compound & symmetry & method & average volume per atom [Å³ per atom] \\
\hline
ScTaMo4 & F-43m & PET-MAD-S 1.6 (machine-learned potential) & 17.3 \\
TiPd$_2$ & Fmmm & r2SCAN & 15.2 \\